Simulation summary

[DFT-r2SCAN] a-InZnO (In:Zn = 1:2), In atom (neighbours O at 2.07, 2.07, 2.09 and 2.14 Å; nearest metal Zn at 3.12 Å; 2.29 Å from the defect) at an O vacancy (charge +1; the missing O was bonded to 2 In and 1 Zn; nearest metals Zn at 1.7 Å, In at 1.8 Å, In at 2.3 Å, In at 3.3 Å and Zn at 3.6 Å) (remark: not checked against measurements; a learned potential made the glass; this method's Ga and In couplings were 30 to 70% too small in two measured radicals; the isotropic part lacks core polarization; this form is never the stable one in HSE06): A_iso(¹¹⁵In) = 56.9 MHz, ¹¹⁵In HFCC (smallest-magnitude principal component) = 52.5 MHz, ¹¹⁵In A-tensor principal value (middle by absolute value) = 53.5 MHz, largest-magnitude eigenvalue of the In-115 hyperfine matrix = 64.6 MHz
[PW6B95-D3(BJ)//ωB97X-D3(BJ)] reactant complex of the gas-phase reaction Ru(C2H5)Cp(CO)2 + SiCl(OSiH3)3 → RuCpCl(CO)2 + Si(OSiH3)3(CH2CH3), singlet; second reactant: a molecular model of a chloride; surface modeled: silica (remark: not checked against measurements): H − H(separated reactants) at 298 K = -26.7 kJ/mol